low-density a-InGaZnO4 (ρ = 5.53 g/cm³), O vacancy (charge +1; the missing O was bonded to 2 In and 1 Ga; nearest metals In at 1.9 Å, In at 2.2 Å, Ga at 2.9 Å, Ga at 3.2 Å and Zn at 3.2 Å) by LAK on r²SCAN geometries (remark: not checked against measurements; a learned potential made the glass; this form is never the stable one in HSE06) -> RMS field spread σ_B of the whole In, Ga and H EPR hyperfine pattern about its center of gravity 300.7 mT, standard deviation of the complete electron paramagnetic resonance line shape from hyperfine coupling to all indium, gallium and hydrogen nuclei but the single largest contributor 160.8 mT, spin participation ratio (as a fraction of a cell of about 170 atoms) 0.050